First-principles data

Task: estimate the r2SCAN+rVV10 result for a surface Pd atom (bonded to H and 9 Pd; level with the adsorbate-free surface's top heavy atom; one of 3 alike) beside the adsorbed product of the step NH3 → NH2* + H* (NH3 dissociates at a bond to H) on adsorbate-free Pd (111) facet (θ = 0.95 nm⁻²) (remark: the product may have lower forms).
Answer: Pd-H bond distance 1.79 Å, smallest bond length d(Pd–Pd) 2.73 Å and largest bond length d(Pd–Pd) 2.82 Å